Simulation summary

crystal & functional & remark & 0 K thermochemical threshold energy [eV] \\
\hline
gas-phase dissociative ionization e⁻ + BMe2(NEt2) → BMe2⁺ + NEt2 + 2 e⁻ & B2GP-PLYP-D3(BJ)//ωB97X-D3(BJ) & not checked against measurements & 11.22 \\